Simulation summary

Calculations on a neutral Si-on-Fe antisite (next to 2 Mn and 6 Si) in MnFeSi in P3m1 (36-atom cell) with r2SCAN+rVV10 (remark: not the ground state; doubtful) yield a total spin moment ms of the cell of 14 Bohr magnetons and a largest local magnetic moment (spin contribution) of 2.710 Bohr magnetons. With r²SCAN, we obtain for a neutral O interstitial (O_i) in YScO2 in R-3m (simulation box of 28 atoms) a total spin moment ms of the cell of 0.074 Bohr magnetons and a largest local magnetic moment (spin contribution) of 0.021 Bohr magnetons.